When MgCrC2O6 in C2/m is calculated with HSE06+D3, the enthalpy of formation is -1.87 eV/atom. When Co$_2$Zn$_3$ in #139 is calculated with r2SCAN+rVV10, the enthalpy of formation is 0.01 eV/atom. We ran r²SCAN on B20 MnSi in P213 and found that its shear elastic modulus is 106 GPa and its modulus of elasticity is 268 GPa. Experimentally, Mn2Ga (tetragonal DO22, I4/mmm) has a band gap of 0 eV (a metal, no gap). We ran PBEsol+DMFT at 600 K with a fixed double counting, paramagnetic on Mn$_2$Ga in #139 and found that its DMFT gap in the paramagnetic phase is 0.0 eV, its maximum instantaneous local moment along a single axis (DMFT) is 3.47 μ_B and its DMFT persistent local moment is 3.25 μ_B. When VSCl in I41md is calculated with r2SCAN+rVV10, the largest atomic magnetic moment is 1.81 μ_B, the magnetization is 0.37 T and the magnetic energy difference ΔE = E$_{other}$ − E$_{FM}$ (lowest-energy other order) is 19 meV per magnetic atom. When calcite-type AlBO$_3$ in #167 is calculated with AFQMC on cohesion (against r2SCAN), the auxiliary-field quantum Monte Carlo correction to the cohesive energy is -0.02 eV/atom. We ran r²SCAN on the (311) surface of Fe3TcO8 in C2 and found that its surface energy per unit area is 0.63 J/m2. When TaV$_2$Al in #123 is calculated with r²SCAN, the enthalpy of formation is -0.22 eV/atom. We ran r2SCAN+U on MnNbO$_4$ in #9 and found that its calculated smallest direct gap is 0.23 eV. We ran r²SCAN on Co$_8$Sn in #148 and found that its calculated band-gap energy is 0.00 eV. We ran r2SCAN+rVV10 on ScSn$_2$Bi$_3$ in #129 and found that its D$_{calc}$ is 8.73 g cm⁻³, its E$_{hull}$ (compound itself excluded from the hull) is 154 meV atom⁻¹, its cohesive energy is 3.26 eV/atom and its DOS at E$_F$ is 0.57 per eV per atom. When OsTe$_2$Cl$_{12}$ in #2 is calculated with r2SCAN+rVV10 (remark: the magnetic order is undecided), the largest atomic magnetic moment is 1.14 μ_B, the magnetization is 0.00 T and the magnetic energy difference ΔE = E$_{other}$ − E$_{FM}$ (lowest-energy other order) is 0.0 meV per magnetic atom. When SrSn$_2$Se$_5$ in #33 is calculated with r²SCAN, the D$_{calc}$ is 5.17 g cm⁻³, the E$_{hull}$ (compound itself excluded from the hull) is 30 meV atom⁻¹ and the cohesive energy is 3.50 eV/atom. We ran r2SCAN+U, by a search for non-collinear orders on TlCu$_3$O$_4$ in #225 and found that its M$_{tot}$ (noncollinear) is 0.00 μB per formula unit. We ran r2SCAN+rVV10 on LaBiZnO$_4$ in #14 and found that its enthalpy of formation is -2.25 eV/atom. We ran r²SCAN on the (111) surface of MnFeB in Cmcm and found that its surface energy per unit area is 2.24 J/m2. Experiment gives BeO (P63mc) a density of 2.9 g/cm³ (ceramic, 99.5% BeO). Experiment gives BeO (hexagonal, P63mc) a cohesive energy of 6.0403 eV per atom (0 K). When BeO in P6222 is calculated with r²SCAN, the D$_{calc}$ is 3.22 g cm⁻³, the E$_{hull}$ (compound itself excluded from the hull) is 446 meV atom⁻¹ and the cohesive energy is 5.85 eV/atom. We ran r2SCAN+U on InTiO3 in P63/mcm and found that its enthalpy of formation is -2.61 eV/atom. We ran r²SCAN on the (001) surface of LiO2 in Pbca and found that its surface energy per unit area is 0.12 J/m2. We ran r²SCAN on GdCo in I41/amd and found that its incompressibility is 71 GPa. We ran r²SCAN on Mn$_3$TiN$_3$ in #10 and found that its D$_{calc}$ is 5.75 g cm⁻³, its E$_{hull}$ (compound itself excluded from the hull) is 61 meV atom⁻¹, its cohesive energy is 5.02 eV/atom and its DOS at E$_F$ is 0.33 per eV per atom. We ran r²SCAN on SnSi6 in C2/m and found that its D$_{calc}$ is 3.07 g cm⁻³, its E$_{hull}$ (compound itself excluded from the hull) is 42 meV atom⁻¹, its cohesive energy is 4.42 eV/atom and its DOS at E$_F$ is 0.03 per eV per atom. Measurements on MnO (rock-salt, Fm-3m) find an ordered moment of 4.7 μB (for Mn). When MnO in Pbca is calculated with r2SCAN+U, the largest atomic magnetic moment is 3.99 μ_B, the magnetization is 0.00 T and the magnetic energy difference ΔE = E$_{other}$ − E$_{FM}$ (lowest-energy other order) is -128 meV per magnetic atom. When Na2NiSiO4 in P2/m is calculated with HSE06, the calculated smallest direct gap is 4.62 eV. We ran r2SCAN+U on La$_4$Cu$_3$MoO$_{12}$ in #194 (remark: the magnetic order is undecided) and found that its largest atomic magnetic moment is 0.62 μ_B, its magnetization is 0.00 T and its magnetic energy difference ΔE = E$_{other}$ − E$_{FM}$ (lowest-energy other order) is -40 meV per magnetic atom. When LiTcN$_2$ in #160 is calculated with r²SCAN, the magnetic moment per atom is 0.00 μB/atom. We ran HSE06 on Al2VO4 in P4122 and found that its average volume per atom is 9.5 A^3/atom. We ran r2SCAN+U+rVV10 on FeSb$_3$O$_6$ in #194 and found that its magnetic moment per atom is 0.00 μB/atom. When Ba$_3$YWAs$_5$ in #2 is calculated with r²SCAN, the enthalpy of formation is -1.11 eV/atom. We ran r2SCAN+rVV10 on SnS$_3$ in #18 and found that its calculated band-gap energy is 0.71 eV. When the (0001) surface of K3CaY3Te7 in R3m is calculated with r2SCAN+rVV10 (remark: may be polar), the surface energy per unit area is 0.53 J/m2. Measurements on SnTe (NaCl structure (B1), Fm-3m) find a formation enthalpy of -61.2 kJ/mol (298 K). We ran r2SCAN+rVV10 on SnTe in #166 and found that its enthalpy of formation is -0.26 eV/atom.